* Bi4 Sb1 Y5 in Immm, neutral H interstitial defect, 30-atom cell, from the pure elements: DFT-PBEsol defect formation energy 0.72 eV
* Al4 Mg5 Zn4 in P-1, neutral Al on the Zn site, 26-atom cell, from the pure elements: optB88-vdW (remark: doubtful: it includes the strain energy of another functional's geometry) defect formation energy 0.35 eV
* Mo2 S6 Ta1, neutral S vacancy (next to 2 Mo and 1 Ta) in a sheet, 27-atom cell, from the pure elements: DFT (LDA) (remark: doubtful: it includes the strain energy of another functional's geometry) defect formation energy 3.12 eV
* In4 S3 Se3 in Cm, neutral In vacancy (site 1 of 4), 30-atom cell, from the pure elements: DFT (LDA) (remark: doubtful: it includes the strain energy of another functional's geometry) defect formation energy 3.70 eV
* Hf4 S9 Se1 Zr1 in P3m1, neutral interstitial Hf, 60-atom cell, from the pure elements: r2SCAN+D3(BJ) (remark: doubtful) defect formation energy -1.14 eV
* As3 Ga1 In5 P3 in Pm, neutral interstitial Ga, 24-atom cell, from the pure elements: SOGGA defect formation energy 1.95 eV
* Al1 O1 Zr6 in R-3, neutral Al vacancy, 32-atom cell, from the pure elements: DFT (LDA) (remark: doubtful: it includes the strain energy of another functional's geometry) defect formation energy 3.75 eV
* Ca3 In1 O1 in Pm-3m, neutral O vacancy, 35-atom cell, from the pure elements: DFT-HSE06 (remark: doubtful: it includes the strain energy of another functional's geometry) defect formation energy 6.23 eV
* HfTi2NbN4 in P4mm, neutral Ti vacancy (site 1 of 2), 32-atom cell, from the pure elements: r2SCAN+SOC (remark: doubtful) defect formation energy 2.57 eV
* Cd1 Mg6 O8 Zn1 in Cmmm, neutral H interstitial defect, 32-atom cell, from the pure elements: DFT-r2SCAN defect formation energy 3.10 eV
* Al3 Hf2 Ti2 in Cmmm, neutral Al on the Hf site, 28-atom cell, from the pure elements: vdW-DF-cx (remark: doubtful: it includes the strain energy of another functional's geometry) defect formation energy 0.73 eV
* Mn1 Nb6 Rh1 in Pm-3, neutral Rh on the Nb site, 32-atom cell, from the pure elements: MACE-MPA-0 (machine-learned potential) defect formation energy -0.18 eV
* Al3 As2 B2 P3 in R3m, neutral As on the Al site (next to 3 As and 1 P), 70-atom cell, from the pure elements: MACE-MPA-0 (machine-learned potential) defect formation energy 1.73 eV
* Al1 As1 Ga6 Sb6 in Imm2, neutral Al on the Sb site (site 3 of 3), 28-atom cell, from the pure elements: DFT (LDA) (remark: doubtful: it includes the strain energy of another functional's geometry) defect formation energy 1.78 eV
* Mg1 Pd1 Si2 Sr1 in I-4m2, neutral Pd on the Mg site, 25-atom cell, from the pure elements: DFT-PBEsol defect formation energy -0.88 eV
* Al3 As2 In1 Sb2 in R3m, neutral Sb vacancy (site 2 of 2), 32-atom cell, from the pure elements: DFT-PBEsol defect formation energy 3.25 eV
* As1 Ga6 N4 P1 in P3m1, neutral N vacancy (site 2 of 4), 36-atom cell, from the pure elements: DFT (LDA) (remark: doubtful: it includes the strain energy of another functional's geometry) defect formation energy 4.03 eV
* Si4 Ta1 Zr5 in P4/m, neutral interstitial Si, 30-atom cell, from the pure elements: DFT-HSE06 (remark: doubtful: it includes the strain energy of another functional's geometry) defect formation energy 0.37 eV
* F6 Mg1 Mn1 Rb2 in P4/mmm, neutral Rb vacancy, 30-atom cell, from the pure elements: DFT-HSE06 (remark: not the ground state; doubtful: it includes the strain energy of another functional's geometry) defect formation energy 4.27 eV
* Al1 Pt5 in P4/mmm, neutral Pt vacancy (site 2 of 3), 54-atom cell, Al-rich: DFT-PBEsol defect formation energy 1.02 eV
* C5 Ta3 V2 in R-3m, neutral C vacancy (next to 6 V), 40-atom cell, from the pure elements: DFT-HSE06 (remark: doubtful: it includes the strain energy of another functional's geometry) defect formation energy -0.78 eV
* Nb1 Ru1 Ti1 W1 in Pmmm, neutral Nb on the Ru site, 32-atom cell, from the pure elements: PET-OMat-S (machine-learned potential) defect formation energy 1.26 eV
* N1 Ta1 V1 in P3m1, neutral vanadium vacancy, 27-atom cell, from the pure elements: DFT-PBEsol defect formation energy 2.95 eV
* As2 Ga5 P3 in Imm2, neutral P vacancy (site 2 of 2), 50-atom cell, from the pure elements: DFT-PBEsol (remark: doubtful) defect formation energy 3.40 eV